First-principles data

With GGA-PBE, we obtain for TiW4 (Fmmm, No. 69) (-1.6% (001) biaxial strain) a calculated band gap of 0.00 eV.

With PBE0, we obtain for W3MoS6Se2 (P3m1, No. 156) (+3% strain applied along the [11-20] axis) a calculated band gap of 1.61 eV.